Computed values

formula & space group & theory & result \\
\hline
Tl$_{2}$ThCl$_{6}$ & P2$_{1}$/c & r2SCAN+rVV10 & mean Bader effective charge Q$_{B}$ of Tl 0.77 e; mean Bader effective charge Q$_{B}$ of Th 2.59 e; mean Bader effective charge Q$_{B}$ of Cl -0.69 e \\
Sr$_{2}$AuGa$_{3}$Sn$_{4}$ & P$\bar{4}$m2 & r²SCAN & mean Bader effective charge Q$_{B}$ of Sr 1.44 e; mean Bader effective charge Q$_{B}$ of Au -1.06 e; mean Bader effective charge Q$_{B}$ of Ga -0.27 e; mean Bader effective charge Q$_{B}$ of Sn -0.26 e \\
Ba$_{3}$Sr$_{4}$Ag$_{2}$ & C2/m & r²SCAN & mean Bader effective charge Q$_{B}$ of Ba 0.32 e; mean Bader effective charge Q$_{B}$ of Sr 0.54 e; mean Bader effective charge Q$_{B}$ of Ag -1.56 e \\
Rb$_{4}$MgH$_{6}$ & P4/mnc & r²SCAN & mean Bader effective charge Q$_{B}$ of Rb 0.79 e; mean Bader effective charge Q$_{B}$ of Mg 1.65 e; mean Bader effective charge Q$_{B}$ of H -0.80 e \\